Simulation summary

rock-salt lead monoselenide, ε_[110] = -1.6%, uniaxial | DFT-LDA | lowest Γ-point phonon frequency excluding acoustic modes (imaginary reported as negative) 39.25 cm^-1
trigonal ordered AlSe0.75S0.25 (No. 156) | PET-OMAD-S+D3(BJ) (machine-learned potential) | lowest Γ-point phonon frequency excluding acoustic modes (imaginary reported as negative) -35.23 cm^-1